Computed values

Compound	Case	Method	Remark	Result
the reaction Al(C2H5)Br2* → Al(C2H5)Br* + Br* on Al-terminated Al3Ta(110)	-	r2SCAN+rVV10//rev-vdW-DF2	this method puts whole depositions too far uphill	reaction energy for separately adsorbed reactants and products 0.44 eV
a free-standing (001) film of 2 cation layers cut from anatase (I41/amd) TiO2	bare	one-shot HSE06 on r2SCAN+rVV10 orbitals and geometries	this method missed its lab check; the k-mesh can miss a band edge	average bulk-referenced IP of the two surfaces 7.34 eV
gaseous Co(MeCp)⁺	quartet, cation of: (methylcyclopentadienyl)cobalt	ωB97M-V//ωB97X-D3(BJ)	the doublet is spin-contaminated, so the true gap may differ much	doublet–quartet electronic energy gap (ED − EQ) 0.41 eV
isolated neutral Ca–Ti atom pair	classical trajectories on the repulsive branch of the lowest potential curve found, at the stated c.m. energy	scalar-relativistic PBE0	not checked against measurements	momentum transfer cross-section σmt at a collision energy of 100 eV 3.35 Å²; momentum transfer cross-section σmt at a collision energy of 300 eV 1.92 Å²; momentum transfer cross-section σmt at a collision energy of 1000 eV 0.962 Å²; momentum transfer cross-section σmt at a collision energy of 3000 eV 0.443 Å²